K3 La1 Sc2 Te6 (C2/m) by r2SCAN+rVV10 -> mean Bader charge on potassium atoms 0.79 e, mean Bader charge on lanthanum atoms 1.74 e, mean Bader charge on scandium atoms 1.73 e, mean Bader charge on tellurium atoms -1.26 e